Crystal & System & Method & Remark & Result \\
\hline
clean ruthenium (0001) surface & inhibitor layer of methanethiol (bound by MeSH → CH3S* + ½ H2), 1.57 nm² periodic slab model & r²SCAN+rVV10 & this method missed its lab check on layers' densities and losses & saturation coverage, until sites run out or further molecules gain over 1.8 eV less than the first 6.3 molecules per nm² \\
bare Mo(110) & inhibitor layer of butanal (bound by butanal → C4H7O* + ½ H2), 1.54 nm² cell & r²SCAN+rVV10 & this method missed its lab check on layers' densities and losses & saturation coverage, until sites run out or further molecules gain over 1.9 eV less than the first 5.9 molecules per nm² \\
a-HfO2 (6.7 OH/nm²) & inhibitor layer of imidazole (bound by imidazole + OH* → C3H3N2* + H2O), 1.19 nm² periodic slab model & HSE06-D3(BJ)//r²SCAN+rVV10 & r2SCAN+rVV10 missed its lab check on layers' densities and losses; one patch of a glass that a learned potential made; the full layer is unfavourable at 200 °C and 100 Pa & saturation coverage, until sites run out or further molecules gain over 0.5 eV less than the first 2.5 molecules per nm² \\
amorphous SiO2 with 4.1 OH per nm² & inhibitor layer of pivalic acid (bound by tBuCOOH + OH* → C5H9O2* + H2O), 1.45 nm² cell & rev-vdW-DF2//r²SCAN+rVV10 & r2SCAN+rVV10 missed its lab check on layers' densities and losses; one patch of a glass that a learned potential made; the slab has a lower form & saturation coverage, until sites run out or further molecules gain over 0.7 eV less than the first 2.8 molecules per nm² \\
clean tungsten (110) surface & inhibitor layer of 2,2,6,6-tetramethyl-3,5-heptanedione (enol) (bound by Hthd → C11H19O2* + ½ H2), 1.48 nm² periodic slab model & RPBE//r²SCAN+rVV10 & r2SCAN+rVV10 missed its lab check on layers' densities and losses; this form may be reached only by further steps & saturation coverage, until sites run out or further molecules gain over 2.0 eV less than the first 1.3 molecules per nm² \\
clean TiN(100) & inhibitor layer of diethyl disulfide (bound by Et2S2 → 2 C2H5S*), 1.78 nm² periodic slab model & rev-vdW-DF2//r²SCAN+rVV10 & r2SCAN+rVV10 missed its lab check on layers' densities and losses; its electronic state is in doubt & saturation coverage, until sites run out or further molecules gain over 1.3 eV less than the first 2.8 molecules per nm² \\
a-Al2O3 (7.2 OH/nm²) & inhibitor layer of (3-aminopropyl)triethoxysilane (bound by APTES + OH* → SiC9H22NO3* + H2O), 1.11 nm² periodic slab model & HSE06-D3(BJ)//r²SCAN+rVV10 & r2SCAN+rVV10 missed its lab check on layers' densities and losses; another form of the layer is likelier; one patch of a glass that a learned potential made; some protons have moved; the full layer is unfavourable at 200 °C and 100 Pa; the slab has a lower form & saturation coverage, until sites run out or further molecules gain over 0.8 eV less than the first 2.7 molecules per nm² \\
bare Cu(111) & inhibitor layer of butylamine (bound by BuNH2 → C4H10N* + ½ H2), 1.48 nm² cell & rev-vdW-DF2//r²SCAN+rVV10 & r2SCAN+rVV10 missed its lab check on layers' densities and losses; the full layer is unfavourable at 200 °C and 100 Pa & saturation coverage, until sites run out or further molecules gain over 0.5 eV less than the first 6.1 molecules per nm² \\